Computed values

compound, space group, case, theory, remark, result
orthorhombic TiNb11, #71, under 4 GPa, DFT-r2SCAN, -, longest Ti bond length in the first coordination shell 2.844 angstrom; relative change in volume ΔV/V_0 -2.230 %
HfTiRh6In4, Amm2, +1% biaxial strain in the (001) plane, DFT-r2SCAN, -, V/N 16 Å3/atom
monoclinic Li3TaO4, #6, -, DFT-r2SCAN, doubtful: it includes the strain energy of another functional's geometry, ΔE vs. Pmn21 order 183.9 meV per atom
monoclinic AgCuS6, #12, -, r²SCAN+rVV10, -, ΔE_f -0.1 eV/atom
triclinic C10H12P2O4, #2, -, r²SCAN+D3(BJ), -, directionally averaged hole effective mass (harmonic mean) 2.099 m₀
trigonal SrNiSO6, #149, under biaxial strain of +1% in the (0001) plane, DFT-PBEsol, -, m_e* 2.55 m₀
In2Al3Ga3P6Sb2, Cm, -, DFT-r2SCAN, -, unit-cell edge length a 27.68 angstrom; length of lattice vector b 4.053 angstrom; lattice constant c 7.007 angstrom; crystallographic density D_x 4.145 g cm⁻³; mean nearest-neighbour distance 2.430 angstrom; β angle of the conventional unit cell 104.7 degrees
rhombohedral Pd3PtTe6, #160, -, MACE-MPA-0 (machine-learned potential), -, softest optical mode frequency at q = 0 (negative if unstable) 17.30 cm^-1
tetragonal HfTiSi, #129, -, DFT-r2SCAN, -, ΔE_f -0.8 eV/atom
MgCu8, I4/mmm, -, PET-OMAD-S (machine-learned potential), -, softest optical mode frequency at q = 0 (negative if unstable) 124.5 cm^-1
tetragonal IrRhGa4, #123, -, PET-OMAD-S (machine-learned potential), -, softest optical mode frequency at q = 0 (negative if unstable) 46.72 cm^-1
tetragonal CeRuSbO, #129, -, rev-vdW-DF2, -, electronic density of states near the Fermi level (within about 0.2 eV) 1.755 states/eV per atom; spin polarization around the Fermi energy 71.53 %; largest local spin magnetic moment μ_spin 0.667 μ_B